First-principles data

DD-r2SCAN + one-dimensional multiphonon theory with HSE06 coupling gives a F substitutional on O in wurtzite BeO in P6_3mc, #186 (N↑ − N↓ equivalent to 0 μB at q = +1 and 1 μB at q = 0) (remark: one charge is never the lowest (negative U); the carrier changes its orbital on the way; from an extrapolated curve; other routes probably dominate; near or past the s-wave limit, so it only shows fast capture; such values missed their lab check badly, and real capture can be far faster) a direct multiphonon electron capture cross-section at 300 K, charge state +1 of 2.3e-12 cm².
HISS + one-dimensional multiphonon theory with HSE06 coupling predicts that a Sr substitutional on Al in w-AlN (N↑ − N↓ equivalent to 2 μB at q = +1 and 1 μB at q = 0) (remark: from an extrapolated curve; such values missed their lab check badly, and real capture can be far faster) has a direct NMP hole capture cross section, 300 K, charge state 0 of 3.8e-15 cm².
DD-r2SCAN + one-dimensional multiphonon theory with HSE06 coupling gives a Ga substitutional on Al neighboring an O monovacancy in alpha-Al2O3 (N↑ − N↓ equivalent to 0 μB at q = 0 and 1 μB at q = -1) (remark: from an extrapolated curve; such values missed their lab check badly, and real capture can be far faster) a direct multiphonon electron capture cross-section at 300 K, charge state 0 of 8.6e-16 cm².
HISS + one-dimensional multiphonon theory with HSE06 coupling predicts that a Co substitutional on Ge in tetragonal GeO2 (total magnetization (μB): 2 for q = -1, 3 for q = -2, metastable minimum for q = -1) (remark: a lower electronic state was found; other routes probably dominate; such values missed their lab check badly, and real capture can be far faster) has a direct multiphonon electron capture cross-section at 300 K, charge state -1 of 3.2e-22 cm².
DD-r2SCAN + one-dimensional multiphonon theory with HSE06 coupling predicts that a Bi substitutional on Zn in wurtzite ZnO in P6_3mc, #186 (N↑ − N↓ equivalent to 1 μB at q = +2 and 0 μB at q = +1) (remark: from an extrapolated curve; other routes probably dominate; such values missed their lab check badly, and real capture can be far faster) has a direct multiphonon electron capture cross-section at 300 K, charge state +2 of 6.4e-22 cm².
HSE06 + one-dimensional multiphonon theory predicts that a Pt substitutional on Zr in monoclinic ZrO2 (N↑ − N↓ equivalent to 0 μB at q = 0 and 1 μB at q = -1) (remark: one charge is never the lowest (negative U); the host also self-traps holes; other routes probably dominate; depends on where the coupling is taken; such values missed their lab check badly, and real capture can be far faster) has a direct NMP hole capture cross section, 300 K, charge state -1 of 4.3e-21 cm², a direct NMP hole capture cross section, 150 K, charge state -1 of 8.8e-22 cm², a direct NMP hole capture cross section, 450 K, charge state -1 of 3.2e-20 cm², a hole capture coefficient C_p at 300 K by direct multiphonon capture, initial charge state -1 of 2.8e-14 cm³/s and an E_a(σ_p) near 300 K, q = -1 before capture of 0.11 eV.
HISS + one-dimensional multiphonon theory with HSE06 coupling predicts that a Si antisite on the C site neighboring F at an interstitial site in 4H-SiC (C(h) site, total magnetization 0 μ_B (q = +1) and 1 μ_B (q = 0), metastable structure at q = +1) (remark: one charge is never the lowest (negative U); one vibration describes it poorly; from an extrapolated curve; other routes probably dominate; near or past the s-wave limit, so it only shows fast capture; such values missed their lab check badly, and real capture can be far faster) has a direct multiphonon electron capture cross-section at 300 K, charge state +1 of 9e-13 cm².
r2SCAN + one-dimensional multiphonon theory with HSE06 coupling gives a Ge substitutional on Ga neighboring a Ga monovacancy in hexagonal GaN (N↑ − N↓ equivalent to 1 μB at q = -1 and 0 μB at q = -2) (remark: such values missed their lab check badly, and real capture can be far faster) a direct multiphonon electron capture cross-section at 300 K, charge state -1 of 7e-19 cm².
DD-r2SCAN + one-dimensional multiphonon theory with HSE06 coupling gives substitutional In neighboring Ni at an interstitial site in c-Si (total magnetization (μB): 1 for q = 0, 0 for q = -1, metastable minimum for q = -1) (remark: other routes probably dominate; depends on where the coupling is taken; such values missed their lab check badly, and real capture can be far faster) a direct multiphonon electron capture cross-section at 300 K, charge state 0 of 4.2e-22 cm².
HISS + one-dimensional multiphonon theory with HSE06 coupling predicts that P on O's site in beta-Ga2O3 in C2/m (on the O site with 3 Ga neighbours at a mean 1.87 Å, net spin 1 μB at charge +2 and 0 μB at charge +1, in a metastable form at charge +2) (remark: one charge is never the lowest (negative U); the host also self-traps holes; from an extrapolated curve; the repulsion is overstated; such values missed their lab check badly, and real capture can be far faster) has a direct NMP hole capture cross section, 300 K, charge state +1 of 6.8e-21 cm².
HSE06 + one-dimensional multiphonon theory predicts that a Cu substitutional on Y in C-type Y2O3 (at the Y site with 6 O neighbors (average distance 2.28 Å), spin moment 2 μB in the 0 charge state and 1 μB in the -1 charge state, with the -1 charge state in a metastable structure) (remark: the host also self-traps holes; other routes probably dominate; such values missed their lab check badly, and real capture can be far faster) has a direct NMP hole capture cross section, 300 K, charge state -1 of 2.7e-15 cm², a direct NMP hole capture cross section, 150 K, charge state -1 of 2.3e-15 cm², a direct NMP hole capture cross section, 450 K, charge state -1 of 3.1e-15 cm², a hole capture coefficient C_p at 300 K by direct multiphonon capture, initial charge state -1 of 1.8e-08 cm³/s and an E_a(σ_p) near 300 K, q = -1 before capture of 0.01 eV.
r2SCAN + one-dimensional multiphonon theory with HSE06 coupling gives an Al substitutional on Si neighboring a Sn substitutional on Si in α-quartz SiO2 in P3_221, #154 (total magnetization (μB): 2 for q = +1, 1 for q = 0, metastable minimum for q = 0) (remark: one charge would lose its carrier to a band; depends on the cell's size; such values missed their lab check badly, and real capture can be far faster) a direct NMP hole capture cross section, 300 K, charge state 0 of 1.3e-19 cm².